Calculated properties

1. amorphous phase of In-Ga-Zn-O with 3:1:1 cation stoichiometry, O atom (bonded to 2 In and 1 Ga at 1.79 to 2.08 Å), defect-free, melt-quenched sample 8: DFT-r2SCAN (remark: such values missed their lab check; a learned potential made the glass) ¹⁷O QCC (C_Q) 4.92 MHz, η_Q 0.34
2. gaseous ZrCpF3, name: (cyclopentadienyl)trifluorozirconium: binary-encounter-Bethe (BEB) theory on G0W0 levels//ωB97X-D3(BJ) (remark: not checked against measurements) k_iz (Maxwellian, T_e = 2 eV) 2.9e-16 m³/s, k_iz (Maxwellian, T_e = 3 eV) 2.5e-15 m³/s, k_iz (Maxwellian, T_e = 5 eV) 1.8e-14 m³/s, k_iz (Maxwellian, T_e = 10 eV) 1.1e-13 m³/s
3. Zn0.67Mg0.33O (wurtzite), La content 4.17% of cation sites, compensating cation vacancies 2.08% of cation sites, zero external stress, random alloy modelled by one Zn29Mg16La2O48 SQS: DFT (LDA) (remark: the same calculation in r2SCAN+rVV10 missed its lab check) electronic dielectric constant in the basal plane 3.99, ε_∞,∥ 4.08
4. Ni_i in amorphous Si2N2O, net charge +2, Fermi energy at midgap, cell average over ground-state sites: HSE06 on r²SCAN geometries (remark: not checked against measurements; a learned potential made the glass; the guest binds to a flaw of the glass in some cells) E_sol vs. isolated Ni atom -0.82 eV
5. F-for-OH exchanged Si(111) (0.9 per nm²) starting from one OH on every top Si, simulation cell with a 1.15 nm² cross-section parallel to the surface: HSE06//r²SCAN+rVV10 (remark: r2SCAN+rVV10 missed its lab check on level shifts) modification-induced vacuum level shift, measured against the potential deep inside the slab 0.21 eV
6. HfO2 (hafnium oxide) (Pca21, no. 29), complex of a carbon substitutional on oxygen and a tantalum substitutional on hafnium (C(O)–Ta(Hf)), ground-state configuration in each charge state: DFT-r2SCAN (remark: not checked against measurements) relaxation volume for q = -3, E_F at the VBM 10.7 Å³, V_rel (q = -3, E_F = CBM) 5.4 Å³, strain derivative of the defect formation energy, dE_f/dε, for biaxial tension in the (001) plane, q = -3, E_F at the VBM -119 meV/%, strain sensitivity of the charged-state formation energy at the VBM, q = -3, uniaxial tensile stress along [100], signed per unit tensile strain -9 meV/%
7. gas-phase addition Mo((CH3)3CN)2(N(CH3)2)2 + CH3OH -> Mo((CH3)3CNH)((CH3)3CN)(N(CH3)2)2(CH3O): r²SCAN-D4//ωB97X-D3(BJ) (remark: not checked against measurements) molar reaction enthalpy Δ_rH at T = 298 K -36.2 kJ/mol
8. amorphous In-Zn oxide (In:Zn = 5:1), O atom (neighbours Zn at 2.00 Å (which has 5 O), In at 2.09 Å (6 O), In at 2.12 Å (6 O); 2.66 Å from the defect) at an O vacancy (charge +2; the missing O was bonded to 4 In; nearest metals In at 2.0 Å, In at 2.5 Å, In at 2.9 Å, In at 3.0 Å and Zn at 3.2 Å): HSE06 ΔSCF on r²SCAN geometries (remark: not checked against measurements; a learned potential made the glass; includes a lasting rearrangement of the glass; without the cell's charged background, about 0.2 eV higher per unit of positive charge) O 1s core-level shift (CLS) from the mean O binding energy in the pristine film -0.79 eV
9. the fourth transition state in the aqueous cleavage of the Si-O bond of SiF2-O in the ring SiF2O(SiH2O) (a cluster model of strained SiO2) by H3PO4, 3 further explicit waters, etchant at 1 mol/L, associative path; at this point: H transfer: B3LYP-D4/C-PCM Si(central)–O(leaving) bond length 1.855 Å, magnitude of the imaginary wavenumber 434 cm^-1
10. electron-impact ion-pair formation from gas-phase Sc(C(CH3)3)Cl2, e⁻ + Sc(C(CH3)3)Cl2 → ScCl2⁻ + (CH3)3C⁺ + e⁻: B2GP-PLYP-D3(BJ)//ωB97X-D3(BJ) (remark: not checked against measurements) thermochemical onset at 0 K 7.88 eV
11. aqueous cleavage of the Si-O bond of SiF-O at a corner of the prism Si6O9, on the edge between its two triangles, whose other corners bear H (a cluster model of SiO2) by HF, 1 M etchant, 3 more waters treated explicitly, associative channel: ωB97M-V/SMD//B3LYP-D4 (remark: this method missed its lab check) electronic energy change from the isolated reactants to intermediate 3 (adduct) -26.7 kJ/mol, ΔE_el(separated reactants → TS4, Si–O scission) -20.7 kJ/mol, E_elec(PC) rel. to isolated reactants -26.8 kJ/mol
12. interstitial Si near the interface of SiO2 on Si(001) (model 3), 2.3 Å into the amorphous SiO2 from interface 1, bonded to 2 O + 2 Si at charge +2, bonded to 3 Si at charge -2, Fermi level at the VBM of Si, against Si: DFT-r2SCAN (remark: one site in one model; includes a wider rearrangement of the stack; the defect moves or rebonds away from this site; its depth differs with its charge; not checked against measurements) formation energy of the defect with charge q = +2 2.27 eV, formation energy of the defect with charge q = +1 2.12 eV